First-principles data

* amorphous InGaZnO4, O atom (bonded to 2 In and 1 Ga; 3.38 Å from the defect) at an O vacancy holding one H (charge -1; as H on metal; the missing O was bonded to 1 In, 1 Ga and 1 Zn; nearest metals In at 1.5 Å, Ga at 1.6 Å, Ga at 2.6 Å, Ga at 3.5 Å and Ga at 3.6 Å): r²SCAN (remark: such values missed their lab check; a learned potential made the glass; the structure isn't a minimum in HSE06; metals trap two of the electrons, and in HSE06 such forms are almost never as stable as charge +1) quadrupole coupling C_Q of ¹⁷O 4.86 MHz, field-gradient asymmetry η 0.40